| Formula | Symmetry | Case | Functional | Mean outward shift of the defect site's first shell of neighbours [Å] | Largest shift of a host atom [Å] |
|---|---|---|---|---|---|
| InGa2AlO6 | Cm | neutral In-on-Ga antisite (6-fold site), 30-atom cell | PBE | 0.125 | 0.177 |
| BiMg2O6V | Pnma | neutral vacant vanadium site, 40-atom supercell | PBE | -0.139 | 1.362 |
| Al2BGaN4 | Aem2 | neutral B on the Al site (site 1 of 2), 32-atom supercell | PBE | -0.200 | 0.235 |
| A15 Cr3Pt | - | neutral vacant Pt site, 32-atom supercell | PBEsol | -0.152 | 0.154 |
| Al4O8Sn | C2/m | neutral vacant O site (next to 4 Al), 39-atom supercell | PBEsol | -0.035 | 0.242 |
| InScZnO4 | R3m | neutral Sc-on-Zn antisite, 28-atom cell | r2SCAN | -0.002 | 0.216 |
| AlInSb2 | P-4m2 | neutral vacant Sb site, biaxially strained by +1% in the (001) plane, cell of 32 atoms | PBEsol | -0.206 | 0.725 |
| Bi2Sb2SeTe5 | Cm | neutral Bi on the Sb site (next to 6 Te), 30-atom supercell | r2SCAN+D3(BJ) | 0.055 | 0.078 |
| CdTe2Zn | P-4m2 | neutral vacant Zn site, 32-atom supercell | PBEsol | -0.189 | 0.195 |
| SnGeSi2O8 | Pm | neutral Si vacancy (site 2 of 2), 48-atom cell | r2SCAN | 0.197 | 0.323 |
| Ga2SSe2 | P1 | neutral S on the Se site (site 3 of 4), 30-atom supercell | PBE | -0.037 | 0.057 |
| GaIn2SeTe2 | P3m1 | neutral Te on the Ga site, 24-atom supercell | PBEsol | 0.103 | 0.150 |